Computed values

Crystal; Symmetry; Case; Theory; Remark; Result
Ag2CdZn3Ga2S8; P1; -; DFT-r2SCAN; -; isochoric specific heat at 298 K 0.394 J/(g K)
HfCoP; Pnma; -; HSE06 with spin–orbit coupling; -; "undoped carriers of each sign (300 K) 9.2e+19 per cm³; undoped carriers of each sign (600 K) 1.8e+20 per cm³; undoped carriers of each sign (900 K) 3.3e+20 per cm³"
GdLuO3; Pnma; -; DFT-r2SCAN; has imaginary modes; "most imaginary phonon frequency -44 cm-1; highest phonon frequency 645 cm-1"
SrZnSn; P63/mmc; conduction electrons; HSE06 with spin–orbit coupling; -; "Seebeck coefficient at 300 K (doping 1e+18 per cm³) -29 μV/K; Seebeck coefficient at 300 K (doping 1e+19 per cm³) -32 μV/K; Seebeck coefficient at 300 K (doping 1e+20 per cm³) -51 μV/K; Seebeck coefficient at 300 K (doping 1e+21 per cm³) -64 μV/K"